First-principles data

When monoclinic GaAlO3 (-1.2% biaxial strain parallel to (010)) is calculated with GGA-PBE, the mean electron mass is 0.32 m_e.
We ran GLLB-SC on a freestanding sheet of SnGeBi4Te8 and found that its mean electron mass is 0.12 m_e.
We ran LDA on Rb2TaNbO6 [No. 25] (remark: doubtful) and found that its mean electron mass is 0.47 m_e.
We ran GGA-PBE on In3ScO6 [R3] and found that its mean electron mass is 0.26 m_e.
We ran GGA-PBE on Sr3PbTi2O9 [No. 164] (remark: doubtful) and found that its mean electron mass is 0.53 m_e.
We ran GGA-PBEsol on Sn3N4 [I-43d] (remark: doubtful: the gap is so narrow that the bands may be inverted) and found that its mean electron mass is 0.09 m_e.
We ran PW91 on Zn7S4Se3 [No. 160] and found that its mean electron mass is 0.14 m_e.
We ran GGA-PBEsol on Mg2HfSiO6 [No. 146] and found that its mean electron mass is 0.58 m_e.
When B2NP [No. 38] is calculated with rVV10, the mean electron mass is 0.48 m_e.
When BaSrHfZrO6 [No. 216] is calculated with r²SCAN, the mean electron mass is 0.51 m_e.
We ran GGA-PBE on Al2AsSb [Pmn21] (-1.5% uniaxial strain along [010]) and found that its mean electron mass is 0.35 m_e.
We ran GGA-PBEsol on Li3PO4 [Pnma] and found that its mean electron mass is 0.62 m_e.
We ran LDA on CsKMgS2 [No. 115] and found that its mean electron mass is 0.69 m_e.
In the lab, CsI (CsCl type, Pm-3m) at ambient pressure shows an electron mass of 0.96 m_e (polaron mass). When CsCl-type CsI [No. 221] (at p = 8 GPa) is calculated with r²SCAN, the mean electron mass is 0.40 m_e.
We ran GLLB-SC on Li5PS4Cl2 [No. 38] (-1% biaxial strain parallel to (001)) and found that its mean electron mass is 1.19 m_e.
We ran r²SCAN on HfP2S6 [No. 43] (remark: doubtful) and found that its mean electron mass is 1.89 m_e.